the reaction HCOOH* → CHOH* + O* on Rh(100); harmonic transition-state theory on optB88-vdW//rev-vdW-DF2 (remark: the same calculation in rev-vdW-DF2 missed its lab check on barriers); log10 k_f(200 °C) in s⁻¹ 2.9; log10 k_f(300 °C) in s⁻¹ 4.5; log10 k_f(400 °C) in s⁻¹ 5.6; log10 k_b (s⁻¹ per site, unit coverages) at 300 °C 4.9; log10 γ at 300 °C, γ = reaction probability per gas-surface collision -4.7
N₂H₄* dissociation to NH₂NH* and H* on the Ir(111) surface at a Cp precoverage of 1.9 nm⁻², A = 1.61 nm²; harmonic transition-state theory on RPBE//rev-vdW-DF2 (remark: the layer has a lower arrangement that the search missed); log10 k_f(200 °C) in s⁻¹ 2.5; log10 k_f(300 °C) in s⁻¹ 4.1; log10 k_f(400 °C) in s⁻¹ 5.3; log10 k_b (s⁻¹ per site, unit coverages) at 300 °C 5.4
loss of one I atom from adsorbed MoO₂I₂ to the Mo(321) surface, leaving MoO₂I* and I*, at a CO precoverage of 7.2 per nm², A = 1.11 nm²; harmonic transition-state theory on optB88-vdW//rev-vdW-DF2 (remark: the same calculation in rev-vdW-DF2 missed its lab check on clean surfaces' barriers; the layer rearranges into a higher form than its reference, and a lower one may exist; it may split as it lands; the saddle has no imaginary mode on a rigid slab; the surface itself rearranges; may be too fast, as any rise to the separated fragments isn't counted); log10 k_f(200 °C) in s⁻¹ 11.8; log10 k_f(300 °C) in s⁻¹ 11.9; log10 k_f(400 °C) in s⁻¹ 12.0
elementary step SiH(CH₃)₃* → Si(CH₃)₃* + H* on O-covered Ru(0001) with 9.8 preadsorbed O atoms per nm², A = 1.02 nm²; harmonic transition-state theory on RPBE//rev-vdW-DF2 (remark: may be too fast, as any rise to the separated fragments isn't counted); log10 k_f(200 °C) in s⁻¹ 6.5; log10 k_f(300 °C) in s⁻¹ 7.5; log10 k_f(400 °C) in s⁻¹ 8.1